a single Ru adatom on Mo(110) with Co in a quarter of its top layer was studied in transition-state theory on PBEsol (remark: not checked against measurements; the added element's arrangement is assumed; the prefactor is assumed, and may be tenfold off), where its exchange rate per path with a surface atom at 25 °C equals 1.0 s⁻¹, its exchange rate per path with a surface atom at 100 °C equals 310 s⁻¹, its exchange rate per path with a surface atom at 250 °C equals 210000 s⁻¹ and its exchange rate per path with a surface atom at 400 °C equals 7.7e+06 s⁻¹. Within transition-state theory on RPBE with PBEsol's prefactor, one Cu adatom on Cu(100) with substitutional Ti at x = 0.25 in the first atomic layer (remark: not checked against measurements; the added element's arrangement is assumed; the prefactor is assumed, and may be tenfold off) is found to have an exchange rate per path with a surface atom at 25 °C of 6e+07 s⁻¹, an exchange rate per path with a surface atom at 100 °C of 5.9e+08 s⁻¹, an exchange rate per path with a surface atom at 250 °C of 7.9e+09 s⁻¹ and an exchange rate per path with a surface atom at 400 °C of 3.3e+10 s⁻¹. Within transition-state theory on PBEsol with r2SCAN+rVV10's prefactor, a single Mo adatom on Ta(110) with Mg in a quarter of its top layer (remark: not checked against measurements; a lower route may have been missed; the adatom is metastable, as it's lower once it enters or rearranges the surface; the added element's arrangement is assumed; the prefactor is assumed, and may be tenfold off) is found to have an exchange rate per path with a surface atom at 25 °C of 3.7e-07 s⁻¹, an exchange rate per path with a surface atom at 100 °C of 0.0029 s⁻¹, an exchange rate per path with a surface atom at 250 °C of 79 s⁻¹ and an exchange rate per path with a surface atom at 400 °C of 23000 s⁻¹. Within transition-state theory on RPBE with PBEsol's prefactor, a single Mo adatom on Ru(0001) with In in a quarter of its top layer (remark: not checked against measurements; the added element's arrangement is assumed; the prefactor is assumed, and may be tenfold off) is found to have an exchange rate per path with a surface atom at 25 °C of 5.6e-23 s⁻¹, an exchange rate per path with a surface atom at 100 °C of 5.5e-16 s⁻¹, an exchange rate per path with a surface atom at 250 °C of 5.2e-08 s⁻¹ and an exchange rate per path with a surface atom at 400 °C of 0.0014 s⁻¹. a single Ru adatom on one layer of pseudomorphic Ag on W(110) was studied in transition-state theory on RPBE with r2SCAN+rVV10's prefactor (remark: not checked against measurements; the clean slab's structure differs between functionals; the added element's arrangement is assumed; the prefactor is assumed, and may be tenfold off), where its exchange rate per path with a surface atom at 25 °C equals 82000 s⁻¹, its exchange rate per path with a surface atom at 100 °C equals 2.6e+06 s⁻¹, its exchange rate per path with a surface atom at 250 °C equals 1.3e+08 s⁻¹ and its exchange rate per path with a surface atom at 400 °C equals 1.1e+09 s⁻¹.